DFT results

LuCu2 (space group Imma) by LAK (remark: not checked against measurements) → ballistic conductance per unit area across the (111) plane 0.739 ×10¹⁵ S/m², ⟨G/A⟩ in the ballistic limit, averaged over all plane normals 0.665 ×10¹⁵ S/m²
HfAu3 (space group Pmmn), with the a axis shorter than b by LAK (remark: not checked against measurements) → ballistic conductance per unit area across the (001) plane 0.373 ×10¹⁵ S/m², ballistic conductance per unit area across the (100) plane 0.496 ×10¹⁵ S/m², ballistic conductance per unit area across the (010) plane 0.697 ×10¹⁵ S/m², ballistic conductance per unit area across the (110) plane 0.558 ×10¹⁵ S/m², ballistic conductance per unit area across the (101) plane 0.466 ×10¹⁵ S/m², ballistic conductance per unit area across the (011) plane 0.549 ×10¹⁵ S/m²